When neutral hydrogen at an interstitial site (H_i) in rhombohedral CdZn5S6 in R3 (24-site supercell) is calculated with BLYP, the net spin moment of the cell is 0.997 μB and the largest spin moment on one atom is 0.217 μB.

When the (001) surface plane of orthorhombic MgScGa in Pnma (4.1 Å slab) is calculated with BEEF-vdW, the work function is 3.7 eV.

We ran PBEsol on rhombohedral MnIr2Al4 in R-3m and found that its elastic constant C13 is 91.57 GPa, its elastic constant C33 is 289.7 GPa, its elastic constant C44 is 68.73 GPa, its largest spin moment on one atom is 3.078 μB, its Poisson's ratio (Hill average) is 0.295 and its longitudinal speed of sound in a polycrystal is 5.612 km/s.

We ran HSE06 on the (100) surface plane of orthorhombic NbFe4B2 in Cmmm (6.7 Å slab) (remark: doubtful) and found that its work function is 4.5 eV.

We ran r²SCAN on tetragonal TiIrCo6 in P4/mmm (remark: doubtful) and found that its density of states within about 0.4 eV of the Fermi level is 0.837 states/eV per atom, its spin polarisation near the Fermi level is -57.51 % and its largest spin moment on one atom is 1.880 μB.

When a slab cut parallel to the (001) plane of ordered Ba0.5Sr0.5 (t ≈ 10 Å, outermost Ba atoms replaced with Ca) is calculated with PBEsol, the work function is 2.7 eV.

When the (11-20) surface plane of hexagonal TiZnGa in P-6m2 (12.5 Å slab) is calculated with r²SCAN, the density of states within about 0.2 eV of the Fermi level is 0.515 states/eV per atom.

When the (100) surface of SrS3 in P-421m (13.3 Å film) is calculated with PET-MAD-S 1.6 (machine-learned potential), the surface energy is 0.4 J/m2.

We ran r²SCAN on the (110) surface plane of tetragonal ordered Hf0.5Zr2.5In2 in P4/mmm (6.6 Å slab) and found that its surface energy is 1.5 J/m2.

We ran r²SCAN on a neutral missing scandium atom (VSc) (site 4 of 4) in orthorhombic Sc4InGaN6 in Pmm2 (24-atom simulation cell, with respect to the elemental phases) and found that its formation energy is 10.1 eV.

When tetragonal CuTi4InSe8 in I-4m2 is calculated with PBEsol, the density of states within about 0.4 eV of the Fermi level is 0.600 states/eV per atom, the spin polarisation near the Fermi level is 26.70 % and the largest spin moment on one atom is 0.415 μB.

When SrAuAl in Pnma is calculated with HSE06, the computed band gap is 0.0 eV.

We ran HSE06 on the (110) surface plane of orthorhombic ScInMnSe3 in Cmcm (7.4 Å slab) (remark: not the ground state; doubtful) and found that its electron affinity is 4.0 eV.

We ran r²SCAN on the (001) surface plane of monoclinic Al2V2O7 in C2/c (4.8 Å slab) and found that its electron affinity is 4.6 eV.

We ran WC on the (101) surface of Ta5Mo4Pt in P4/mmm (12.6 Å film) (remark: doubtful: it includes the strain energy of another functional's geometry) and found that its surface energy is 3.2 J/m2.

When monoclinic Ba2LuScAu2Te6 in C2/m is calculated with PBEsol, the bulk modulus is 43 GPa.

We ran vdW-DF on tetragonal Sr2RhPtN in P4/mmm and found that its density of states within about 0.4 eV of the Fermi level is 0.375 states/eV per atom.

We ran BEEF-vdW on monoclinic Ti3Zn2Ga in C2/m and found that its density of states within about 0.4 eV of the Fermi level is 0.914 states/eV per atom.

When trigonal NbPt3S8 in P-3m1 is calculated with r²SCAN+D3(BJ), the formation energy is -0.6 eV/atom.

We ran HSE12s on orthorhombic Pt5Cu2Ga in Pbam and found that its density of states within about 0.4 eV of the Fermi level is 0.394 states/eV per atom.

When a (111) film of Pt (about 9 Å thick, with Ni for the outermost Pt) is calculated with HSE06 (remark: doubtful: the cells may be in different spin or electronic states, so their differences needn't come from the stated change), the density of states within about 0.2 eV of the Fermi level is 0.474 states/eV per atom, the spin polarisation near the Fermi level is -41.55 % and the largest spin moment on one atom is 1.205 μB.

We ran r²SCAN on a neutral Hf vacancy in HfZr2Pd in P4/mmm (32-atom cell, from the pure elements) and found that its formation energy is 2.9 eV.

When calcium incorporated on the yttrium sublattice (CaY) (site 2 of 2) in tetragonal Y3ScPt12 in P4/mmm (1 in every 6 substituted) is calculated with PBEsol, the substitution energy is 1.8 eV.

We ran PBEsol on the (010) surface plane of monoclinic Y4CuIn in P21/m (7.0 Å slab) and found that its computed band gap is 0.0 eV.

When neutral antisite iron on the platinum sublattice (FePt) in tetragonal Zr2FePtSb2 in I-42d (24-atom simulation cell, with respect to the elemental phases) is calculated with PBEsol, the formation energy is 2.0 eV.

When the (100) surface plane of tetragonal Ag2CuSnTe4 in I-42m (6.1 Å slab) is calculated with HISS, the work function is 5.6 eV.

When tetragonal Mn3Ir2Pt10Ga in P4mm (pair arrangement: intermediate) is calculated with HSE06 (remark: doubtful: it includes the strain energy of another functional's geometry), the interaction energy of the pair (negative for attraction) is 0.199 eV.

We ran HSE06 on monoclinic ordered Sn1.5SiGe0.5N4 in Cm and found that its mean distance from Ge to its 4 nearest neighbours is 1.990 Å and its mean distance from Si to its 4 nearest neighbours is 1.886 Å.

When monoclinic In2Sb4S8ClF in Cm is calculated with SevenNet-0+D3(BJ) (machine-learned potential), the shear modulus (Hill average) is 15.69 GPa, the Young's modulus (Hill average) is 40.42 GPa, the highest zone-centre vibration of the computed cell is 316.8 cm⁻¹, the energy of mixing from InSb2S4F and InSb2S4Cl in the C2/m structure is 2.474 meV/atom and the Poisson's ratio (Hill average) is 0.288.

When monoclinic CdSnZn2O4 in Pm is calculated with B1WC (remark: doubtful: a label or description may not fit the structure that was computed), the computed widest gap near the Fermi level is 1.413 eV and the computed gap between filled and empty levels is 1.413 eV.

When hafnium incorporated on the zirconium sublattice (HfZr) (14-fold site) in tetragonal Zr4In2N in I41/amd (1 in every 16 substituted) is calculated with HSE06, the density of states within about 0.4 eV of the Fermi level is 0.446 states/eV per atom.

We ran PBEsol on the (11-20) surface plane of rhombohedral In5N2PAs2 in R3m (5.9 Å slab) and found that its surface energy is 0.6 J/m2.